Calculated properties

Within TASK, a Se vacancy with added N close to the interface between amorphous Al2O3 and the underlying monolayer WSe2 (1.6 Å from interface 1 in monolayer WSe2) (remark: one site in one model; one charge is only metastable; includes a wider rearrangement of the stack; the same calculation in HSE06 missed its lab check) is found to have an E_t − E_V (+1/0, ML WSe2) of -0.21 eV.